Fm-3m rubidium oxide (110) on I4/mmm Sr4As2O(001), lattice match 3 by r²SCAN+rVV10 → work of separation 0.860 J/m², shortest distance across 2.26 Å, interface dipole -1.92 eV
P4mm barium titanate (110) on I4/mmm bismuth oxyselenide (103) by r²SCAN+rVV10 → work of separation 1.31 J/m², shortest distance across 1.85 Å, interface dipole -0.267 eV
F-43m ZnS(110) on R-3m RbHoSe2(10-14) by r²SCAN+rVV10 → work of separation 0.350 J/m², shortest distance across 2.53 Å, interface dipole 0.976 eV
palladium(001)–zirconium silicate (100) interface by r²SCAN+rVV10 (remark: this method failed a lab check: a work of adhesion's change between two substrates) → work of separation 1.06 J/m², work of adhesion (at most twice the metal's surface energy) 1.06 J/m², contact angle 120 degrees
P4/mmm titanium aluminide (101) on P6_3/mmc Nb2AlC(0001) by r²SCAN+rVV10 → work of separation 4.52 J/m², shortest distance across 2.66 Å, contact potential -0.405 eV
P4_2/nmc zirconia(100) on Pnma tin selenide (100) by r²SCAN+rVV10 → work of separation 0.697 J/m², shortest distance across 2.17 Å, interface dipole -0.532 eV
chromium(110)–La-terminated lanthanum oxyorthosilicate (010) interface by r²SCAN+rVV10 (remark: this method failed a lab check: a work of adhesion's change between two substrates) → work of separation 1.37 J/m², work of adhesion (at most twice the metal's surface energy) 1.37 J/m², contact angle 124 degrees
Fm-3m barium oxide (100) on Pnma strontium stannate (010) by r²SCAN+rVV10 → work of separation 3.09 J/m², shortest distance across 2.08 Å, interface dipole -2.19 eV
Fm-3m potassium iodide (110) on Fm-3m lead sulfide (100) by r²SCAN+rVV10 → work of separation 0.316 J/m², shortest distance across 3.20 Å, interface dipole -0.399 eV
P6_3/mmc hafnium(0001) on Fm-3m calcium fluoride (111) by r²SCAN+rVV10 (remark: this method failed a lab check: work of separation) → work of separation 0.525 J/m²
Fm-3m NbN(100) on Ccce AuSn4(010) by r²SCAN+rVV10 → work of separation 1.01 J/m², shortest distance across 2.58 Å, contact potential -1.10 eV
I4/mmm indium(101) on P-3m1 Cs2PtC2(10-10) by r²SCAN+rVV10 (remark: this method failed a lab check: work of separation) → work of separation 0.305 J/m²
Fd-3m zinc gallate (111) on F-43m silicon carbide (111)B, lattice match 3 by r²SCAN+rVV10 → work of separation 3.38 J/m², shortest distance across 1.65 Å, interface dipole -2.84 eV
R-3 ZnPdF6(01-12) on R-3 MgPdF6(01-12) by r²SCAN+rVV10 → work of separation 1.11 J/m², shortest distance across 1.99 Å, interface dipole -0.0108 eV
Fm-3m strontium fluoride (111) on R-3m TlErS2(0001) by r²SCAN+rVV10 → work of separation 0.195 J/m², shortest distance across 3.29 Å, interface dipole -0.0392 eV
Fm-3m sodium fluoride (100) on P6_3mc zinc oxide (10-10) by r²SCAN+rVV10 → work of separation 0.604 J/m², shortest distance across 2.12 Å, interface dipole -1.82 eV
P6_3mc Ru7B3(10-10) on P-3m1 tantalum hemicarbide (01-11) by r²SCAN+rVV10 → work of separation 5.26 J/m², shortest distance across 2.05 Å, contact potential 0.338 eV
P6_3mc cadmium selenide (11-20) on P6_3mc magnesium telluride (10-10) by r²SCAN+rVV10 → work of separation 0.457 J/m², shortest distance across 2.56 Å, interface dipole -0.191 eV
Fm-3m gold(100) on P4_2/mnm cobalt(II) fluoride (110) by r²SCAN+rVV10 (remark: this method failed a lab check: work of separation) → work of separation 0.660 J/m²
Fm-3m argon(100) on P2_1/c tantalum oxynitride (100) by r²SCAN+rVV10 → work of separation 0.183 J/m², shortest distance across 3.30 Å, interface dipole -0.398 eV
Pnnm ruthenium diantimonide (010) on P2_12_12 As2SO6(001) by r²SCAN+rVV10 → work of separation 0.225 J/m², shortest distance across 3.16 Å, interface dipole -0.0674 eV
P-3m1 Sc2C(10-10) on Fm-3m CaO(100), fit 2 by r²SCAN+rVV10 (remark: this method failed a lab check: work of separation) → work of separation 1.61 J/m²
F-43m zinc telluride (110) on Pnma lanthanum yttrium oxide (001) by r²SCAN+rVV10 → work of separation 1.24 J/m², shortest distance across 1.94 Å
P6_3/mmc magnesium(10-10) on I4/mmm Gd2BiO2(103) by r²SCAN+rVV10 → work of separation 1.10 J/m², shortest distance across 1.98 Å, contact potential 0.132 eV
Fm-3m SrS(100) on F-43m InP(110), fit 2 by r²SCAN+rVV10 → work of separation 0.371 J/m², shortest distance across 2.72 Å, interface dipole -0.941 eV
P6_3/mmc magnesium(0001) on Fm-3m potassium telluride (111) by r²SCAN+rVV10 (remark: this method failed a lab check: work of separation) → work of separation 0.237 J/m²
Fm-3m Co2MnSi(211) on P-3m1 MgBr2(0001), fit 2 by r²SCAN+rVV10 (remark: this method failed a lab check: work of separation) → work of separation 0.317 J/m²
Fm-3m magnesium selenide (100) on P2_1/c lanthanum disilicate (011) by r²SCAN+rVV10 → work of separation 0.715 J/m², shortest distance across 2.00 Å, interface dipole 3.29 eV
Fm-3m copper(110) on P6_3mc cadmium bromide (0001) [4H polytype], lattice match 2 by r²SCAN+rVV10 (remark: this method failed a lab check: work of separation) → work of separation 0.463 J/m²
Fm-3m CaO(100) on I4mm BaSrTi2O6(110) [perovskite (100)] by r²SCAN+rVV10 → work of separation 1.41 J/m², shortest distance across 2.11 Å, interface dipole -2.53 eV
I4_1/a calcium tungstate (001) on I4_1/a silver pertechnetate (001) by r²SCAN+rVV10 → work of separation 1.11 J/m², shortest distance across 2.46 Å, interface dipole 0.0303 eV
F-43m gallium arsenide (110) on P2_1/c Ba3As14(010) by r²SCAN+rVV10 → work of separation 0.443 J/m², shortest distance across 2.41 Å, interface dipole -0.0869 eV